Computed values

orthorhombic NpSi (space group Cmcm, orthorhombic), (001) slab, 6.8 Å thick film / GGA-PBEsol / work function: 4.2 eV
monoclinic Ba$_3$Au$_8$Sn$_3$ (space group C2/m, monoclinic), Cu$_\text{Au}$ (8-fold site), 6.25% Cu substitution / GGA-PBEsol / DOS near E$_F$ (about ±0.4 eV): 0.412 states/eV per atom
Rh3Sn (space group Pm-3m), (111) surface, 9.0 Å film / HSE (remark: doubtful: it includes the strain energy of another functional's geometry) / surface energy σ: 1.4 J/m²
rhombohedral GaAl$_5$Sb$_6$ (space group R3, rhombohedral), Va$_\text{Al}^{0}$ (site 1 of 3), 48-atom supercell, referenced to the pure elements / DFT-LDA (remark: doubtful: it includes the strain energy of another functional's geometry) / defect formation enthalpy ΔH$_f$: 2.7 eV